HSE06 hybrid DFT run on trigonal ZnReB₄C₁₆N₁₆ (#164) finished: calculated band gap Eg = 0.9 eV
r2SCAN+U run on trigonal SmCrTeO₆ (#163) (remark: 4f levels left out) finished: calculated band gap Eg = 3.2 eV
r2SCAN+rVV10 run on orthorhombic CuPSe (#62) finished: calculated band gap Eg = 0.0 eV
HSE06 hybrid DFT run on cubic HgTe (#216) finished: calculated band gap Eg = 0.0 eV; vs measured: band gap = 0.0 eV (300 K)
HSE06 hybrid DFT run on orthorhombic Dy₂FeN₃ (#71) (remark: 4f levels left out) finished: calculated band gap Eg = 1.4 eV
HSE06 hybrid DFT run on CaCr2F12 (R-3) finished: calculated band gap Eg = 2.8 eV
G0W0 with spin-orbit coupling run on monoclinic Ga₃SiCN₃ (#6) finished: calculated band gap Eg = 4.2 eV
HSE06 hybrid DFT run on melilite-type Ba₂MgSi₂O₇ finished: calculated band gap Eg = 6.3 eV; vs measured: Ba2MgSi2O7 (phase not stated): band gap = 7.44 eV (approximate, host of Eu-doped phosphor, photoluminescence excitation)
HSE06+D3 run on CuBe2GaTe4 (I-42m) finished: calculated band gap Eg = 1.5 eV
r2SCAN meta-GGA run on monoclinic Li₂CuF₄ (#7) finished: calculated band gap Eg = 1.6 eV
HSE06 hybrid DFT run on triclinic CoCd₁₂As₂₃ (#1) finished: calculated band gap Eg = 0.8 eV
r2SCAN meta-GGA run on tetragonal Sc₃Sb₂Te (#139) finished: calculated band gap Eg = 0.0 eV